Simulation summary

LDA gives Fe6GaSb [P-6m2] (spins ferromagnetic) a net magnetic moment μ of 1.59 μB/atom. PBEsol gives MnFePtNi$_{5}$ intermetallic [P4/mmm] (ε$_{biax}$ = -1.5% in the (100) plane) a net magnetic moment μ of 1.21 μB/atom.